Simulation summary

Task: estimate the PET-OMat-S (machine-learned potential) result for Cs2PbZn2S4 (space group C2/m) (+1.6% biaxial strain in the (001) plane, other dimensions held).
Answer: E_strained − E_unstrained 2.948 meV/atom and average in-plane stress (tensile positive) 0.989 GPa

Q: What does SevenNet-l3i5 (machine-learned potential) give for Ta3Cr2Mo4 (space group No. 164) (uniaxially strained by +1.5% along [1-100])?
A: The E_strained − E_unstrained is 1.099 meV/atom and the stress along the uniaxial loading direction (positive for tension) is 1.520 GPa.

Q: What does DFT (r2SCAN) give for Ta3N5 (space group Cmcm) (+6.75% shear strain between [001] and [010])?
A: The E_strained − E_unstrained is 22.67 meV/atom and the shear stress is 8.300 GPa.

Task: estimate the TM result for MgGeN2 (space group No. 166) (uniaxially strained by -0.5% along [1-100]).
Answer: E_strained − E_unstrained -0.981 meV/atom and stress along the uniaxial loading direction (positive for tension) -2.518 GPa

Q: What does BKS (force field) give for beta-tridymite SiO2 (space group P63/mmc) (+1.5% shear strain between [11-20] and [0001])?
A: The E_strained − E_unstrained is 0.558 meV/atom and the shear stress is 0.704 GPa.

Task: estimate the PET-OMAD-S (machine-learned potential) result for Ga3AlPSb3 (space group R3m) (+1% biaxial strain in the (0001) plane, other dimensions held).
Answer: E_strained − E_unstrained 2.103 meV/atom and average in-plane stress (tensile positive) 1.239 GPa

Task: estimate the PET-OMat-S (machine-learned potential) result for Ag2Te2S (space group No. 12) (uniaxially strained by +3% along [010], zero transverse strain).
Answer: E_strained − E_unstrained 4.366 meV/atom and stress along the uniaxial loading direction (positive for tension) 1.623 GPa

Task: estimate the PET-MAD-S 1.6 (machine-learned potential) result for CoPt3Al12 (space group No. 123) (-1.5% (001) biaxial strain).
Answer: E_strained − E_unstrained 5.038 meV/atom and average in-plane stress (tensile positive) -3.896 GPa

Q: What does PET-OMat-S+D3(BJ) (machine-learned potential) give for KMnF3 (space group No. 140) (uniaxially strained by +3% along [001]) (remark: not the ground state)?
A: The E_strained − E_unstrained is 3.488 meV/atom and the stress along the uniaxial loading direction (positive for tension) is 2.405 GPa.

Q: What does DFT (r2SCAN) give for ZrMnZn3Hg (space group No. 160) (uniaxially strained by +2.4% along [0001]) (remark: doubtful)?
A: The E_strained − E_unstrained is 2.671 meV/atom and the stress along the uniaxial loading direction (positive for tension) is 1.797 GPa.

Q: What does MACE-MPA-0 (machine-learned potential) give for NaCuMnSe2 (space group No. 8) (+1.6% (001) biaxial strain)?
A: The E_strained − E_unstrained is 2.658 meV/atom and the average in-plane stress (tensile positive) is 1.214 GPa.

Task: estimate the Stillinger-Weber (force field) result for ordered Cd0.5Hg0.5S0.75Se0.25 (space group No. 6) (-1.5% (010) biaxial strain).
Answer: E_strained − E_unstrained 4.217 meV/atom and average in-plane stress (tensile positive) -1.769 GPa

Task: estimate the PET-OMat-S (machine-learned potential) result for TiCo2Si6 (space group P-3m1) (-3% biaxial strain in the (11-20) plane, other dimensions held).
Answer: E_strained − E_unstrained 26.93 meV/atom and average in-plane stress (tensile positive) -10.88 GPa

Q: What does MACE-MPA-0 (machine-learned potential) give for GeSiC (space group No. 119) (+3% (001) biaxial strain, out-of-plane dimension fixed) (remark: doubtful: it relaxed to a cell whose proportions differ from the given one's by over 8%)?
A: The E_strained − E_unstrained is 19.12 meV/atom and the average in-plane stress (tensile positive) is 6.671 GPa.

Q: What does PET-MAD-S 1.6 (machine-learned potential) give for RhZn2Ga (space group No. 11) (-1% (001) biaxial strain)?
A: The E_strained − E_unstrained is 1.999 meV/atom and the average in-plane stress (tensile positive) is -2.305 GPa.

Task: estimate the PET-MAD-S 1.6 (machine-learned potential) result for SnGe2SeTe2 (space group No. 164) (+2% (11-20) biaxial strain).
Answer: E_strained − E_unstrained 5.951 meV/atom and average in-plane stress (tensile positive) 1.704 GPa

Task: estimate the PET-MAD-S 1.6 (machine-learned potential) result for Mg4CuPdGe2 (space group P-6m2) (+2% uniaxial strain along [1-100], other dimensions held).
Answer: E_strained − E_unstrained 2.573 meV/atom and stress along the uniaxial loading direction (positive for tension) 2.308 GPa

Task: estimate the GFN1-xTB (tight binding) result for ordered Ge0.875Si0.125 (space group No. 115) (uniaxially strained by -1% along [100]).
Answer: E_strained − E_unstrained 0.688 meV/atom and stress along the uniaxial loading direction (positive for tension) -0.931 GPa

Q: What does MACE-MPA-0 (machine-learned potential) give for Sr2CaRuO6 (space group No. 87) (-2.4% (001) biaxial strain)?
A: The E_strained − E_unstrained is 10.23 meV/atom and the average in-plane stress (tensile positive) is -4.914 GPa.

Task: estimate the DFT (PBEsol) result for In2Ga3Al3As8 (space group P3m1) (-0.8% biaxial strain in the (10-10) plane).
Answer: E_strained − E_unstrained 1.388 meV/atom and average in-plane stress (tensile positive) -1.100 GPa

Task: estimate the PET-MAD-S 1.6 (machine-learned potential) result for Ruddlesden-Popper Ba2SnO4 (space group I4/mmm) (+4.5% shear strain between [110] and [001]).
Answer: E_strained − E_unstrained 5.163 meV/atom and shear stress 2.269 GPa

Task: estimate the DFT (r2SCAN) result for Rb2PdH6 (space group No. 225) (+1% (001) biaxial strain, out-of-plane dimension fixed).
Answer: E_strained − E_unstrained 0.375 meV/atom and average in-plane stress (tensile positive) 0.340 GPa

Task: estimate the rev-vdW-DF2 result for BiSbP2Te6 (space group No. 8) (-1.5% (100) biaxial strain).
Answer: E_strained − E_unstrained 2.854 meV/atom and average in-plane stress (tensile positive) -1.013 GPa

Q: What does PET-OMat-S (machine-learned potential) give for Rh6CuNiAl4 (space group I4/mmm) (+2.4% biaxial strain in the (001) plane)?
A: The E_strained − E_unstrained is 13.20 meV/atom and the average in-plane stress (tensile positive) is 6.561 GPa.